Computed values

crystal, symmetry, functional, result
CuSe4S2Br2, "P-1, no. 2", r²SCAN+rVV10, electron density of states mass 6.8 m_e; effective density of conduction states at 300 K 4.4e+20 per cm³; distance to the next conduction band of its spin 1.13 eV; hole mass 3.4 m_e; hole density of states mass 6.7 m_e; effective density of valence states at 300 K 4.4e+20 per cm³
MoO8P2, "P2_1/c, no. 14", r²SCAN, electron density of states mass 12 m_e; effective density of conduction states at 300 K 1e+21 per cm³; distance to the next conduction band 0.00 eV; hole mass 13 m_e; hole density of states mass 13 m_e; effective density of valence states at 300 K 1.1e+21 per cm³
C6H6OS4, "Cc, no. 9", r²SCAN+rVV10, electron density of states mass 5.4 m_e; effective density of conduction states at 300 K 3.1e+20 per cm³; distance to the next conduction band 0.00 eV; hole mass 3.5 m_e; hole density of states mass 5.3 m_e; effective density of valence states at 300 K 3.1e+20 per cm³
Sn3Mn3Te2O16, "Cm, no. 8", r²SCAN+U, electron density of states mass 4.0 m_e; effective density of conduction states at 300 K 2e+20 per cm³; distance to the next conduction band of its spin 1.13 eV; distance to the conduction bottom of the other spin 0.01 eV; hole mass 3.7 m_e; hole density of states mass 4.5 m_e
PtBi2CaO6, "R3, no. 146", r²SCAN, electron density of states mass 1.7 m_e; effective density of conduction states at 300 K 5.3e+19 per cm³; distance to the next conduction band 0.80 eV; hole mass 2.4 m_e; hole density of states mass 2.5 m_e; effective density of valence states at 300 K 1e+20 per cm³
SbSCl9, "R-3m, no. 166", r²SCAN+rVV10, electron density of states mass 4.8 m_e; effective density of conduction states at 300 K 2.6e+20 per cm³; distance to the next conduction band 0.22 eV; hole mass 8.0 m_e; hole density of states mass 6.4 m_e; effective density of valence states at 300 K 4e+20 per cm³
Ba(OH)2·3H2O, "Pnma, no. 62", r²SCAN+rVV10, electron density of states mass 0.46 m_e; effective density of conduction states at 300 K 7.8e+18 per cm³; distance to the next conduction band 1.22 eV; hole mass 9.8 m_e; hole density of states mass 9.7 m_e; effective density of valence states at 300 K 7.6e+20 per cm³
CaSr2Te3, "P-3m1, no. 164", r²SCAN+rVV10, electron density of states mass 0.92 m_e; effective density of conduction states at 300 K 2.2e+19 per cm³; distance to the next conduction band 1.37 eV; hole mass 0.64 m_e; hole density of states mass 0.96 m_e; effective density of valence states at 300 K 2.3e+19 per cm³
C7H5AgN2, "P2_1/c, no. 14", r²SCAN+rVV10, electron density of states mass 5.6 m_e; effective density of conduction states at 300 K 3.3e+20 per cm³; distance to the next conduction band 0.00 eV; hole mass 1.9 m_e; hole density of states mass 2.6 m_e; effective density of valence states at 300 K 1e+20 per cm³
AgCu2Cl6, P-1, r²SCAN+rVV10, electron density of states mass 1.7 m_e; effective density of conduction states at 300 K 5.6e+19 per cm³; distance to the next conduction band of its spin 0.37 eV; distance to the conduction bottom of the other spin 4.26 eV; hole mass 2.7 m_e; hole density of states mass 3.2 m_e
Na2RbSbS4, "I-42m, no. 121", r²SCAN+rVV10, electron density of states mass 1.0 m_e; effective density of conduction states at 300 K 2.6e+19 per cm³; distance to the next conduction band 1.85 eV; hole mass 2.5 m_e; hole density of states mass 5.0 m_e; effective density of valence states at 300 K 2.8e+20 per cm³
LiPbVO5, C2/c, r²SCAN, electron density of states mass 1.2 m_e; effective density of conduction states at 300 K 3.1e+19 per cm³; distance to the next conduction band 1.74 eV; hole mass 5.9 m_e; hole density of states mass 9.0 m_e; effective density of valence states at 300 K 6.7e+20 per cm³
C4H14Cl4N2Pd, "P2_1/c, no. 14", r²SCAN+rVV10, electron density of states mass 7.4 m_e; effective density of conduction states at 300 K 5e+20 per cm³; distance to the next conduction band 0.00 eV; hole mass 2.1 m_e; hole density of states mass 10 m_e; effective density of valence states at 300 K 8.1e+20 per cm³
Ti3CuLa2Ca2O12, "P4/mmm, no. 123", r²SCAN, electron density of states mass 1.1 m_e; effective density of conduction states at 300 K 2.7e+19 per cm³; distance to the next conduction band of its spin 0.30 eV; hole mass 0.62 m_e; hole density of states mass 1.8 m_e; effective density of valence states at 300 K 5.8e+19 per cm³
Y2TeS2, "P-3m1, no. 164", r²SCAN+rVV10, electron density of states mass 1.0 m_e; effective density of conduction states at 300 K 2.6e+19 per cm³; distance to the next conduction band 1.20 eV; hole mass 0.49 m_e; hole density of states mass 0.46 m_e; effective density of valence states at 300 K 7.8e+18 per cm³
Ra2NpCmO6, "C2/m, no. 12", r²SCAN, electron density of states mass 5.2 m_e; effective density of conduction states at 300 K 2.9e+20 per cm³; distance to the next conduction band of its spin 0.02 eV; hole mass 10 m_e; hole density of states mass 7.8 m_e; effective density of valence states at 300 K 5.5e+20 per cm³